Calculated properties

r2SCAN on r2SCAN+rVV10 geometries predicts that an O atom (in C6H15O3Ti; bonded to H and Ti, and to Hf of the surface) of the adsorbed product of the step O-Ti(OiPr)3* + H2O → O-Ti(OH)(OiPr)2* + iPrOH (earlier: Ti(OiPr)4 binds at O-H and loses OiPr as iPrOH) on (-111)-oriented monoclinic HfO2 after surface hydroxylation (2.3 × 10¹⁴ terminal and 2.3 × 10¹⁴ bridging OH groups/cm²) (areal coverage of 0.76 per square nanometer) (remark: the product may have lower forms) has an initial-state Bader charge of O (no core hole) of -1.26 e, a Bader charge on O in the core-hole state, including the charge of the hole of -0.81 e and a Bader electrons gained by the adsorbate upon core-hole creation (overestimates the charge transfer) of 0.23. transition-state theory on r2SCAN+rVV10 gives a single Zr adatom on monolayer MoSe2 (remark: this method missed its lab check on barriers; the adatom is metastable, as it's lower once it enters or rearranges the surface) a single-path hopping rate in the most favorable direction at 25 °C of 11000 s⁻¹, a single-path hopping rate in the most favorable direction at 100 °C of 680000 s⁻¹, a single-path hopping rate in the most favorable direction at 250 °C of 7.6e+07 s⁻¹ and a single-path hopping rate in the most favorable direction at 400 °C of 1e+09 s⁻¹.